1. ordered Mg0.75Zn0.25Se (#38), +1% biaxial strain parallel to (010): r2SCAN static dielectric constant κ 7
2. Sr2CaTe3 (#164): PBEsol static dielectric constant κ 12
3. Th4N4Br3Cl (#107): PBEsol static dielectric constant κ 22
4. Sr2AlBiO6 (#87): PBEsol (remark: doubtful) static dielectric constant κ 20
5. CsRbBr2F2 (#107): r2SCAN static dielectric constant κ 9
6. KZn2BO3Cl2 (R32): r2SCAN+D3(BJ)-ATM static dielectric constant κ 5
7. rutile (TiO2): r2SCAN+D3(BJ)-ATM static dielectric constant κ 341; vs experiment: static permittivity 173 (rutile, single crystal, along the principal crystal axis)
8. SrCu2SiS4 (#121): PBEsol static dielectric constant κ 11
9. Cd2Zn2SSe3 (P3m1): PBEsol (remark: doubtful) static dielectric constant κ 10
10. InGa2Al3P6 (#156): r2SCAN static dielectric constant κ 11
11. Zn3InAlSe3S3 (#1): r2SCAN static dielectric constant κ 9
12. In2S2Se (#9): r2SCAN static dielectric constant κ 13
13. MgZrN2 (#166), under an applied pressure of 10 GPa: PBEsol static dielectric constant κ 40
14. CsKRb2Li4Te4 (I4mm): r2SCAN+D4 static dielectric constant κ 8
15. CaCdAl8O14 (C2): r2SCAN static dielectric constant κ 9
16. Zn4SSe2Te (#82): PBEsol (remark: doubtful) static dielectric constant κ 11